Computed values

## C solute in an interstitial site of the asymmetric Σ17 (61.9°) (1 -5 5)/(-7 -1 1) grain boundary of bcc Mo, site ranked 3 of 64 from the most stable by a learned potential, 0.71 solute atoms per nm²
r2SCAN + Landauer transport results
remark: this method missed its lab check on pure metals' clean boundaries
segregation-induced change in GB specific resistance: -0.025 fΩ m²
specific resistance: 0.927 fΩ m²
R̄ (incident from (1 -5 5) grain): 51.4 %
R̄ (incident from (-7 -1 1) grain): 54.0 %
area-normalised Landauer conductance, G/A: 0.5685 ×10¹⁵ S/m²

## zinc impurity at a Σ13 (320)/[001] symmetric tilt grain boundary in face-centered cubic copper, substituting for Cu, 4.34 solute atoms per nm²
PBEsol + Landauer transport results
remark: the same calculation in r2SCAN missed its lab check on pure metals' clean boundaries; may not be converged
segregation-induced change in GB specific resistance: -0.004 fΩ m²
specific resistance: 0.112 fΩ m²
average probability of electron reflection: 11.6 %
area-normalised Landauer conductance, G/A: 1.032 ×10¹⁵ S/m²

## H atom in an interstitial site of the asymmetric 70° (10 -6 -4 1)/(8 -6 -2 -9) GB in hcp Ru, site ranked 80 of 112 from the most stable by a learned potential, 0.99 solute atoms per nm²
PBEsol + Landauer transport results
remark: the same calculation in r2SCAN missed its lab check on pure metals' clean boundaries
segregation-induced change in GB specific resistance: 0.089 fΩ m²
specific resistance: 0.852 fΩ m²
R̄ (incident from (10 -6 -4 1) grain): 54.5 %
R̄ (incident from (8 -6 -2 -9) grain): 60.0 %
area-normalised Landauer conductance, G/A: 0.6718 ×10¹⁵ S/m²